Calculated properties

NiAs-type niobium(II) sulfide
functional: PBEsol
density of states within about 0.2 eV of the Fermi energy: 0.663 states/eV per atom
⟨vF⟩: 5.414 10⁵ m/s
GH: 110.6 GPa
Hill-averaged Young's modulus: 280.1 GPa
elastic stiffness coefficient c11: 278.2 GPa
elastic stiffness coefficient c12: 144.8 GPa

MnTaSe₃ (space group No. 11), at p = 4 GPa
functional: HSE06
density of states within about 0.2 eV of the Fermi energy: 0.439 states/eV per atom
largest on-site spin moment: 4.043 μ_B

TaZnCd2In3 (space group C2/m), on the lattice of VZnCd2In3
functional: HSE06
density of states within about 0.2 eV of the Fermi energy: 0.214 states/eV per atom

YIr₂Si₂ (space group No. 129), uniaxial [001] strain of +2.4%, laterally clamped
functional: revTPSS
density of states within about 0.2 eV of the Fermi energy: 0.538 states/eV per atom

NaInMoF6 (space group P312)
functional: optB86b-vdW
density of states within about 0.2 eV of the Fermi energy: 0.843 states/eV per atom
spin polarization near EF: 100 %
largest on-site spin moment: 1.696 μ_B

BaAu₅ (space group No. 191)
functional: HSE06
remark: doubtful
density of states within about 0.2 eV of the Fermi energy: 0.384 states/eV per atom

NbRh₅ (space group No. 65), -2.4% (010) biaxial strain
functional: PBEsol
density of states within about 0.2 eV of the Fermi energy: 0.831 states/eV per atom
elastic strain energy: 25.24 meV atom⁻¹
mean biaxial stress (tension positive): -12.08 GPa

MoMnIrGe (space group No. 216)
functional: rev-vdW-DF2
remark: doubtful
density of states within about 0.2 eV of the Fermi energy: 0.348 states/eV per atom
⟨vF⟩: 3.296 10⁵ m/s
spin polarization near EF: 46.64 %
largest on-site spin moment: 2.627 μ_B